{"formula": "Li2MnFeO4", "sg": "I-4m2, tetragonal", "xc": "r2SCAN+U", "remark": "the magnetic order is undecided", "net moment [μB/atom]": 0.00}
{"formula": "BiSb3O6", "sg": "Cm, monoclinic", "xc": "rev-vdW-DF2", "net moment [μB/atom]": 0.00}
{"formula": "RbMoO2N", "sg": "Cm, monoclinic", "xc": "r2SCAN", "net moment [μB/atom]": 0.00}
{"formula": "AuGeAs", "sg": "P213, cubic", "xc": "PBE", "net moment [μB/atom]": 0.00}
{"formula": "Mg2Zn2Mo5N9", "sg": "P3m1, trigonal", "xc": "r2SCAN", "net moment [μB/atom]": 0.00}
{"formula": "NaBaGe2", "sg": "Pnma", "xc": "r2SCAN+rVV10", "net moment [μB/atom]": 0.00}
{"formula": "LiIn2Te3I", "sg": "Cm", "xc": "r2SCAN+rVV10", "net moment [μB/atom]": 0.00}
{"formula": "Lu4ReTe2", "sg": "I4/mcm, tetragonal", "xc": "r2SCAN+rVV10", "net moment [μB/atom]": 0.00}
{"formula": "LuTc2Si2", "sg": "I4/mmm, tetragonal", "xc": "r2SCAN", "remark": "the magnetic order is undecided", "net moment [μB/atom]": 0.10}
{"formula": "YZrF7", "sg": "P21/m", "xc": "r2SCAN", "net moment [μB/atom]": 0.00}
{"formula": "Na3TlF6", "sg": "P-3c1", "xc": "r2SCAN", "net moment [μB/atom]": 0.00}
{"formula": "L12 YPd3", "sg": "Pm-3m", "xc": "PBE", "net moment [μB/atom]": 0.00}